Relaxed structures from a DFT study of these cases:
- a Si dangling bond (backed by two Si and one Ge, a centre of the Pb family) with N in place of the Si near the interface of SiO2 on Si0.75Ge0.25(001) strained to Si
- a Si dangling bond (backed by two Si and one Ge, a centre of the Pb family) near the interface of SiO2 on Si0.75Ge0.25(001) strained to Si

They can include metastable forms and reference structures, such as a clean host or a free molecule. Learned potentials proposed many of the starting structures, and made any amorphous part.

A periodic cell (Ge20H5NO69Si112, charge +1, net moment 1 μB), relaxed in HSE06:
207
Lattice="10.8886 0 0 0 10.8886 0 0.5327 0.1803 30.2467" pbc="T T T"
O 2.82 8.183 0.175
O 8.327 2.707 0.293
Si 4.408 4.134 0.621
Si 1.653 7.093 0.594
Si 3.938 9.31 0.636
Si 1.276 1.285 0.701
Si 7.244 1.565 0.779
Si 9.441 3.787 0.846
Si 7.474 7.381 0.793
Si 9.157 9.124 0.756
Si 2.83 5.424 1.866
Si 2.811 0.024 1.978
Si 8.331 5.524 2.006
Si 0.105 8.203 1.983
Si 5.593 8.203 1.962
Si 5.674 2.774 2.061
Si 8.3 10.854 2.121
Si 0.066 2.619 2.184
Si 4.217 1.391 3.326
Si 1.527 4.067 3.331
Si 4.223 6.775 3.277
Si 7.008 4.138 3.413
Si 9.722 6.802 3.397
Si 1.49 9.537 3.365
Si 6.873 9.542 3.427
Si 9.636 1.285 3.526
Si 2.898 2.751 4.735
Si 2.902 8.166 4.694
Si 8.323 8.181 4.741
Si 8.333 2.753 4.81
Ge 0.171 5.406 4.787
Ge 5.556 5.445 4.773
Ge 5.525 10.907 4.809
Ge 0.145 10.819 4.863
Ge 1.551 1.381 6.178
Ge 6.961 1.39 6.198
Si 9.699 4.048 6.206
Si 4.223 4.062 6.177
Ge 1.574 6.817 6.162
Ge 6.98 6.824 6.176
Si 4.198 9.487 6.18
Si 9.644 9.466 6.215
Si 0.164 2.715 7.605
Si 5.584 2.745 7.585
Si 2.912 5.428 7.584
Si 8.346 5.417 7.566
Si 0.157 8.144 7.569
Si 5.593 8.177 7.586
Si 2.885 10.862 7.577
Si 8.33 10.87 7.585
Si 4.231 1.367 8.911
Si 1.567 4.05 8.939
Si 6.997 4.056 8.931
Si 9.705 6.776 8.918
Si 1.526 9.494 8.926
Si 9.679 1.348 8.953
Si 4.256 6.798 8.956
Si 6.985 9.508 8.95
Si 2.938 2.723 10.336
Si 8.345 2.724 10.341
Ge 11.061 5.396 10.325
Si 8.381 8.143 10.299
Si 2.902 8.177 10.324
Ge 11.043 10.84 10.347
Ge 5.579 10.891 10.315
Ge 5.627 5.396 10.353
Ge 1.582 1.347 11.728
Si 9.714 4.039 11.739
Ge 1.583 6.77 11.736
Ge 7.049 6.788 11.736
Si 9.703 9.439 11.743
Si 4.227 9.538 11.723
Ge 6.948 1.384 11.756
Si 4.285 4.022 11.781
Si 5.62 8.191 13.031
Si 8.288 10.793 13.044
Si 11.092 2.706 13.103
Si 2.982 5.419 13.143
Si 11.08 8.096 13.148
Si 8.408 5.395 13.152
Si 2.908 10.868 13.179
Si 5.598 2.708 13.268
Si 9.675 1.258 14.294
Si 4.339 6.883 14.445
Si 1.617 4.04 14.457
Si 9.725 6.77 14.549
Si 1.613 9.404 14.499
Si 6.941 9.471 14.462
Si 7.05 4.091 14.556
Si 4.198 1.323 14.658
Si 10.983 10.737 15.636
Si 8.417 2.583 15.758
Si 8.329 8.175 15.844
Ge 0.331 5.453 15.876
Ge 5.857 5.723 15.879
Si 3.07 2.94 15.998
Si 3.188 8.312 15.963
Ge 5.508 10.683 16.007
O 1.13 0.899 16.343
N 4.366 9.287 16.877
Si 10.141 3.629 17.014
Si 4.283 4.569 17.1
Si 9.484 9.723 17.113
Si 7.292 1.056 17.219
Si 1.99 6.648 17.228
Si 0.861 2.011 17.489
O 2.369 2.622 17.495
Ge 6.947 7.213 17.555
O 3.114 5.56 17.696
O 8.405 10.836 17.679
O 5.099 3.921 18.34
Si 5.203 8.705 18.292
H 9.702 3.988 18.372
O 10.098 8.946 18.409
O 6.88 1.982 18.49
O 1.197 7.195 18.533
O 0.343 1.208 18.785
Si 6.396 3.393 19.126
O 7.601 4.485 19.139
O 5.673 10.033 19.139
O 9.646 6.424 19.164
Si 10.699 7.667 19.207
Si 8.074 6.032 19.401
O 4.45 7.765 19.421
Si 10.935 1.269 20.37
O 5.9 3.127 20.62
O 9.343 1.235 20.7
O 11.041 8.164 20.703
Si 5.566 10.476 20.709
O 4.612 0.86 20.939
O 0.692 2.642 20.879
O 7.881 6.305 20.996
O 0.695 10.811 21.003
Si 4.475 7.74 21.065
O 3.279 3.068 21.181
O 7.034 10.86 21.227
Si 4.711 2.397 21.43
O 4.915 9.233 21.518
O 1.586 5.011 21.624
O 3.008 7.304 21.574
Si 10.9 9.483 21.631
Si 8.523 0.273 21.725
Si 1.803 3.398 21.764
O 5.516 6.718 21.761
O 9.314 9.756 21.814
Si 6.937 6.169 22.312
Si 2.336 6.152 22.488
O 6.836 4.637 22.834
O 5.166 2.544 22.976
O 0.703 9.236 23.061
O 8.507 0.964 23.174
O 1.579 2.844 23.258
O 3.501 5.382 23.311
O 1.353 6.777 23.595
O 7.496 7.028 23.577
Si 6.128 3.549 23.809
H 1.971 3.288 24.014
Si 0.568 8.064 24.16
O 9.916 7.669 24.325
O 7.17 2.643 24.642
Si 8.01 1.262 24.669
O 5.25 4.358 24.898
Si 3.871 5.179 24.86
Si 8.471 7.253 24.86
O 7.111 10.887 25.174
O 2.665 4.29 25.498
O 9.304 1.496 25.62
O 4.034 6.612 25.564
O 1.165 8.547 25.568
O 8.629 5.875 25.719
O 7.931 8.448 25.825
H 2.684 10.544 25.938
O 5.408 8.871 25.985
Si 6.848 9.613 26.144
O 0.73 2.72 26.373
Si 2.036 9.418 26.618
Si 4.502 7.7 26.661
Si 10.108 2.265 26.79
Si 2.004 3.61 26.809
O 9.307 3.642 27.138
Si 8.928 5.226 27.172
O 3.179 8.428 27.249
O 3.118 2.682 27.521
O 5.302 4.181 27.655
O 6.911 10.216 27.658
O 1.603 4.796 27.821
O 5.348 6.868 27.781
O 1.055 9.998 27.771
O 10.163 6.036 27.88
O 10.264 1.194 28.012
O 5.342 1.473 28.006
O 7.587 5.418 28.051
Si 4.553 2.863 28.234
Si 6.006 5.487 28.325
Si 6.14 0.258 28.731
Si 0.545 5.551 28.767
Si 10.971 10.819 28.76
O 9.901 9.789 29.431
O 1.354 6.736 29.524
H 7.736 7.303 29.609
O 5.107 10.208 29.56
O 7.204 0.953 29.726
O 4.388 3.174 29.822
O 10.867 4.494 29.844
O 5.766 5.394 29.938
H 2.407 2.415 30.013
O 0.905 0.445 30.052

A periodic cell (Ge20H5NO69Si112), relaxed in r2SCAN:
207
Lattice="10.8886 0 0 0 10.8886 0 0.5327 0.1803 30.2467" pbc="T T T"
O 2.817 8.184 0.142
O 8.33 2.702 0.26
Si 4.405 4.123 0.627
Si 1.649 7.096 0.586
Si 3.936 9.31 0.623
Si 1.279 1.296 0.7
Si 7.247 1.564 0.775
Si 9.441 3.785 0.831
Si 7.471 7.381 0.775
Si 9.153 9.12 0.753
Si 2.82 5.417 1.85
Si 5.591 8.204 1.948
Si 2.82 0.031 1.962
Si 8.334 5.523 1.985
Si 0.108 8.204 1.973
Si 5.683 2.774 2.058
Si 8.299 10.853 2.112
Si 0.058 2.621 2.178
Si 4.223 1.39 3.328
Si 1.522 4.066 3.333
Si 4.223 6.769 3.271
Si 7.016 4.14 3.413
Si 9.723 6.799 3.391
Si 1.493 9.542 3.36
Si 6.87 9.54 3.424
Si 9.636 1.279 3.528
Si 2.899 2.749 4.726
Si 2.903 8.165 4.679
Si 8.323 8.178 4.731
Si 8.337 2.749 4.803
Ge 0.169 5.406 4.783
Ge 5.557 5.441 4.764
Ge 5.528 10.902 4.805
Ge 0.15 10.819 4.855
Ge 1.555 1.38 6.178
Ge 6.963 1.39 6.199
Si 9.699 4.046 6.209
Si 4.225 4.06 6.178
Ge 1.576 6.819 6.158
Ge 6.982 6.822 6.173
Si 4.198 9.483 6.179
Si 9.647 9.464 6.212
Si 0.169 2.712 7.596
Si 5.587 2.74 7.577
Si 2.913 5.428 7.573
Si 8.345 5.416 7.558
Si 0.159 8.142 7.56
Si 5.597 8.173 7.576
Si 2.885 10.86 7.567
Si 8.333 10.868 7.576
Si 4.234 1.363 8.913
Si 1.567 4.051 8.94
Si 6.996 4.057 8.934
Si 9.707 6.774 8.919
Si 1.526 9.494 8.928
Si 9.683 1.345 8.954
Si 4.258 6.797 8.956
Si 6.985 9.509 8.95
Si 2.939 2.72 10.327
Si 8.35 2.723 10.333
Ge 5.627 5.395 10.347
Ge 11.061 5.391 10.319
Si 8.383 8.142 10.291
Si 2.905 8.176 10.316
Ge 11.045 10.838 10.342
Ge 5.579 10.886 10.31
Ge 1.585 1.347 11.729
Si 9.717 4.036 11.744
Ge 1.583 6.768 11.731
Ge 7.05 6.789 11.735
Si 9.704 9.439 11.743
Si 4.231 9.534 11.727
Ge 6.953 1.381 11.751
Si 4.285 4.021 11.781
Si 5.628 8.187 13.03
Si 8.291 10.797 13.04
Si 11.099 2.704 13.103
Si 2.981 5.419 13.136
Si 8.409 5.396 13.149
Si 11.082 8.089 13.14
Si 2.909 10.867 13.175
Si 5.604 2.706 13.26
Si 9.676 1.258 14.302
Si 4.34 6.881 14.447
Si 1.621 4.044 14.466
Si 1.607 9.399 14.496
Si 6.947 9.474 14.465
Si 7.054 4.091 14.561
Si 9.729 6.767 14.555
Si 4.202 1.326 14.657
Si 10.987 10.733 15.637
Si 8.421 2.587 15.768
Si 8.342 8.18 15.849
Ge 0.33 5.451 15.89
Ge 5.856 5.715 15.882
Si 3.084 2.942 15.999
Si 3.183 8.309 15.956
Ge 5.518 10.695 16
O 1.147 0.896 16.337
N 4.356 9.287 16.881
Si 10.149 3.623 17.035
Si 4.289 4.569 17.111
Si 9.495 9.727 17.128
Si 7.298 1.055 17.228
Si 1.994 6.648 17.234
Si 0.875 2.004 17.487
O 2.383 2.618 17.508
Ge 6.949 7.215 17.551
O 3.117 5.559 17.716
O 8.411 10.836 17.707
Si 5.203 8.7 18.28
O 5.093 3.922 18.368
H 9.724 3.962 18.405
O 10.106 8.959 18.442
O 6.882 1.972 18.513
O 1.213 7.197 18.554
O 0.368 1.175 18.781
Si 6.402 3.391 19.135
O 7.607 4.485 19.148
O 5.675 10.029 19.139
O 9.655 6.418 19.162
Si 10.707 7.664 19.217
Si 8.075 6.04 19.393
O 4.438 7.762 19.413
Si 10.948 1.247 20.36
O 5.921 3.123 20.64
O 9.352 1.217 20.683
O 11.039 8.14 20.729
Si 5.571 10.467 20.707
O 0.704 2.624 20.874
O 4.619 0.854 20.952
O 7.891 6.316 20.997
O 0.703 10.793 21.014
Si 4.471 7.73 21.054
O 3.293 3.068 21.18
O 7.04 10.853 21.23
Si 4.725 2.393 21.439
O 4.926 9.218 21.52
O 1.588 5.004 21.605
O 3 7.307 21.575
Si 10.905 9.467 21.649
Si 8.53 0.27 21.723
O 5.503 6.688 21.743
Si 1.812 3.391 21.755
O 9.319 9.751 21.84
Si 6.933 6.163 22.301
Si 2.336 6.141 22.48
O 6.856 4.628 22.828
O 5.17 2.542 22.992
O 0.712 9.221 23.08
O 8.513 0.99 23.161
O 1.587 2.845 23.256
O 3.508 5.367 23.297
O 1.351 6.75 23.598
O 7.466 7.034 23.574
Si 6.141 3.552 23.815
H 1.991 3.288 24.01
Si 0.562 8.035 24.167
O 9.904 7.643 24.303
Si 8.019 1.262 24.666
O 7.179 2.647 24.659
O 5.271 4.381 24.897
Si 3.877 5.183 24.852
Si 8.456 7.24 24.852
O 7.117 10.878 25.151
O 2.679 4.28 25.489
O 4.021 6.624 25.548
O 9.317 1.481 25.617
O 1.146 8.499 25.589
O 8.607 5.856 25.704
O 7.936 8.439 25.824
H 2.658 10.51 25.899
O 5.407 8.876 25.972
Si 6.853 9.61 26.137
O 0.732 2.723 26.362
Si 2.024 9.399 26.616
Si 4.503 7.704 26.655
Si 10.113 2.261 26.79
Si 2.01 3.609 26.806
O 9.299 3.633 27.127
Si 8.922 5.218 27.165
O 3.181 8.428 27.252
O 3.117 2.669 27.516
O 5.288 4.184 27.641
O 6.929 10.217 27.645
O 1.615 4.808 27.804
O 5.357 6.869 27.765
O 1.051 9.999 27.762
O 10.164 6.036 27.851
O 10.269 1.199 28.017
O 5.352 1.467 27.973
O 7.585 5.406 28.05
Si 4.558 2.853 28.228
Si 6.001 5.484 28.324
Si 6.144 0.255 28.72
Si 0.545 5.555 28.754
Si 10.972 10.818 28.766
O 9.895 9.788 29.419
O 1.343 6.75 29.504
O 5.101 10.199 29.528
H 7.732 7.316 29.586
O 7.206 0.952 29.713
O 4.41 3.149 29.818
O 10.866 4.481 29.814
O 5.755 5.392 29.932
O 0.917 0.437 30.049
H 2.378 2.435 29.996
